Simulation summary

La on Hf's site in a stack of monoclinic HfO₂(010) between TiN(001) electrodes, 8.3 Å from the electrode's outer plane at interface 1, in the monoclinic HfO2, at a site bonded to 7 O, 9.4×10¹³ per cm²
functional: LAK
remark: one site in one model
defect charge q for the Fermi level at that of the electrode: -1 e
Bader electron transfer from the defect to the electrode: -0.46
atoms-in-molecules (AIM) net charge on the lanthanum atom: 2.16 e